Simulation summary

We ran r2SCAN+rVV10 on a surface O atom (bonded to H and Hf, and to Ti of the adsorbate; 0.3 Å below the adsorbate-free surface's top heavy atom) beside intact adsorbed Ti(OMe)4 on am-HfO2 with a surface OH concentration of 6.7 per nm² (0.84 nm⁻² coverage) (remark: one small patch, and a learned potential made the glass; a bond of the surface opens) and found that its length of the O–H bond is 0.97 Å, its length of the O–Hf bond is 2.18 Å and its surface–adsorbate O–Ti bond length is 2.02 Å.
When one H atom filling a monovacancy 1.2 Å beneath the Cu(110) surface (H at the side of the vacancy, vacancy formation included) is calculated with r2SCAN+rVV10 on rescaled rev-vdW-DF2 geometries (remark: the same calculation in rev-vdW-DF2 missed its lab check on pure metals; metastable, as a structure with a displaced host atom lies lower), the substitution energy of H for Cu, H from gaseous ½ H2, Cu returned to solid Cu is 0.84 eV and the energy of segregation from the corresponding site 3.7 Å deep to this site (negative if favorable) is -0.50 eV.
We ran r2SCAN+rVV10//rev-vdW-DF2 on the reaction CoCp(CO)2(g) + 1/6 (CH3)2NNH2(g) → Co(s) + CpH(g) + 1/3 HCN(g) + 2 CO(g) (remark: this method missed its lab check, putting depositions too far uphill) and found that its ΔE_elec of reaction is 2.25 eV, its Gibbs free energy of reaction at 200 °C and 1 bar partial pressure of each gas is 0.53 eV, its Gibbs free energy of reaction at 300 °C and 1 bar partial pressure of each gas is 0.21 eV and its Gibbs free energy of reaction at 400 °C and 1 bar partial pressure of each gas is -0.11 eV.
When an In atom (bonded to 5 O; to 6 O without the defect; 3.40 Å from the defect) at an O vacancy with one H 2.6 Å away (charge -1; as H on metal; the missing O was bonded to 2 In and 1 Ga; the metals nearest to the vacant site are In at 1.4 Å, In at 1.9 Å, Ga at 2.2 Å, In at 3.4 Å and In at 3.4 Å) in amorphous In-Ga oxide (In:Ga = 2:1) is calculated with r2SCAN (remark: not checked against measurements; a learned potential made the glass; metals trap two of the electrons, and in HSE06 such forms are almost never as stable as charge +1; without the cell's charged background, about 0.2 eV higher per unit of positive charge; with the core hole its sign may differ), the ΔEB(In 1s, initial state) with respect to the pristine-film In average is -0.08 eV and the In 1s binding energy shift in the initial-state approximation, relative to the same atom without the defect is -0.10 eV.
We ran LDA on tetragonal (P42/nmc) Hf0.75Zr0.25O2 doped with 3.12 at.% Ti (cation basis) (fully relaxed, single Hf23Zr8TiO64 SQS) (remark: not checked against measurements) and found that its shortest axis of the pseudocubic unit cell is 5.006 Å, its second-longest pseudocubic lattice parameter is 5.007 Å and its longest edge of the pseudocubic cell is 5.101 Å.
We ran HISS on Cr_Sn in rutile stannic oxide (total spin moment of 2 μB in the +2 charge state and 1 μB in the +1 charge state) (remark: the spin is unsure; such values missed their lab check) and found that its vertical optical emission energy, conduction band to defect, charge +2 before capture is 1.70 eV and its vertical photoionization energy for hole emission from charge state +2 is 2.35 eV.
We ran rev-vdW-DF2 on atomic Cl on the TiN(100) surface (Cl coverage 1.4 atoms/nm², lowest-energy site) (remark: this method missed its lab check on pure metals) and found that its Cl adsorption energy, reference gaseous HCl minus one-half H2, negative = exothermic is -1.57 eV.
When reacted HF (split into F (on Ga) and H2O (with OH from the slab, with no bond to the surface)) on hydroxylated β-Ga2O3(010), with 5.8 terminal OH and 5.8 bridging OH per nm² (coverage 0.73 per nm²) is calculated with r2SCAN on r2SCAN+rVV10 geometries (remark: other products may be lower), the adsorbate-induced vacuum level shift relative to the adsorbate-free surface is -0.05 eV.
When Au_i in wurtzite beryllia is calculated with r2SCAN (remark: the spin is unsure; a lower state may be missing; the guest may have taken a host atom's site), the no. of unpaired e⁻ (charge -1) is 0.0.
When Cr on Hf's site in HfZrO4 (Pc) (polar orthorhombic phase, Hf and Zr in alternate (001) planes, charge 0, spin 1, about C1 symmetry, nucleus: Cr with 6 O at 1.79 to 2.15 Å, part of the defect and with the most spin) is calculated with HSE06, the N↑ − N↓ in the atom's Voronoi cell is 2.072 electrons, the s-orbital spin population in the atom's PAW sphere is 0.020 electrons, the p-orbital spin population in the atom's PAW sphere is 0.019 electrons and the d contribution to the site's PAW-sphere spin magnetisation is 2.047 electrons.
We ran RPBE on a single Hf adatom on clean RuAl(110) (remark: the same calculation in r2SCAN+rVV10 missed its lab check on metal adatoms) and found that its Ead, free-atom reference (negative for exothermic adsorption) is -6.268 eV.
When the ligand transfer F* + TiBr4 → Br* + TiFBr3, which hands Br to a top Li atom (originally bonded to 5 F) on LiF(100) (1.18 nm^2 surface supercell) is calculated with rev-vdW-DF2//r2SCAN+rVV10 (remark: not checked against measurements), the ΔE_ads before reaction (negative if bound) is -0.28 eV and the energy change of reaction, separated reactants to products after desorption is 0.24 eV.
When mode I cleavage on (110) in BP (boron phosphide) (F-43m) (cleavage across an interplanar gap of 1.60 Å, exposing B and P atoms on each side) is calculated with r2SCAN+rVV10 on r2SCAN geometries (remark: not checked against measurements), the relaxed work of separation W_sep in the 1×1 surface cell (both surfaces combined) is 4.59 J/m2, the sum of the unrelaxed surface energies of the two cleavage faces (γ1 + γ2) is 6.43 J/m2 and the critical stress σc for rigid cleavage, estimated at the r²SCAN peak-stress opening is 46.4 GPa.
When the O interstitial near the Al2O3/4H-SiC(0001) interface (0.4 Å into the amorphous Al2O3 from interface 2, the C face, (000-1), of 4H-SiC against Al2O3, bonded to 1 C + 2 Si at charge +2, bonded to 1 Al + 1 C at charge -2, Fermi level at the VBM of 4H-SiC, against O2 molecules) is calculated with r2SCAN (remark: one site in one model; includes a wider rearrangement of the stack; involves a charge that breaks a bond of the interface's own; not converged with the cell's size; not checked against measurements), the defect formation energy E_f for q = -1 is -1.40 eV and the defect formation energy E_f for q = -2 is -1.04 eV.
When interstitial Ni in amorphous GeO2 (q = +3, midgap Fermi level, mean over the most stable site in each supercell) is calculated with DD-PBE0 on r2SCAN geometries (remark: not checked against measurements; a learned potential made the glass; charge or spin leaves the guest in some cells; this method may prefer other sites), the solution energy relative to a free Ni atom is -1.39 eV.
When a neutral N atom on Si's site in Cl-covered Si(110) (1.25 nm² cell) is calculated with r2SCAN+rVV10 (remark: includes the strain of a crowded layer), the mean distance from nitrogen in the sixth atomic layer to its bonded host neighbours is 1.85 Å and the average N–host bond length in the top atomic layer with the site's Cl removed is 1.81 Å.